Computed values

r²SCAN+SOC predicts that Zn4V3 in #191 has an atomic volume of 14 Å3/atom. r2SCAN gives Nb2HfN in #129 (remark: doubtful: the average over energy may be far from the value at the Fermi level itself, and can even change the other way) an electronic density of states near the Fermi level (within about 0.2 eV) of 0.767 states/eV per atom. PBEsol gives NiMoZrSi3 in #38 (at the lattice parameters of ZrHfNiSi3) (remark: without LO-TO splitting) a highest phonon wavenumber at q = 0 (without LO–TO splitting) of 376 cm-1. r2SCAN predicts that ordered W1.5Mo1.5AlC2 in #164 has an atomic volume of 12 Å3/atom.